Simulation summary

transition-state theory on ωB97M-V//r²SCAN+rVV10 run on a-SiO2 (4.1 OH/nm²), AlCl3 adsorbed on a full inhibitor layer of (dimethylamino)trimethylsilane (bound by SiMe3(NMe2) + H* → SiC3H9* + C2H7N; 2.8 per nm²), less one molecule per cell,, 1.45 nm² slab cell, gas phase at 10 Pa (remark: not checked against measurements; one patch of a glass that a learned potential made; the slab has a lower form; with estimated vibrations) finished: log10 of the equilibrium fractional coverage by the intact molecule at 250 °C, ignoring reactions = -0.1